Simulation summary

PBEsol (partly with r2SCAN force constants) + T-matrix and Boltzmann transport predicts that a Te-for-C substitution in 3C-SiC (space group F-43m, #216) (+2 charge state, 1 × 10²⁰ defects per cm³, excluding phonon scattering by free carriers) (remark: the same calculation in r2SCAN missed its lab check on dopants that give free carriers; the defect's scattering is probably a little low) has an average inverse relaxation time for phonon-defect scattering at 2 THz (force-constant change ΔK only) of 0.097 ns⁻¹, an average inverse relaxation time for phonon-defect scattering at 3 THz (force-constant change ΔK only) of 0.58 ns⁻¹, an average inverse relaxation time for phonon-defect scattering at 4 THz (force-constant change ΔK only) of 2.4 ns⁻¹, an average inverse relaxation time for phonon-defect scattering at 6 THz (force-constant change ΔK only) of 33 ns⁻¹, an average inverse relaxation time for phonon-defect scattering at 8 THz (force-constant change ΔK only) of 170 ns⁻¹ and an average inverse relaxation time for phonon-defect scattering at 12 THz (force-constant change ΔK only) of 75 ns⁻¹.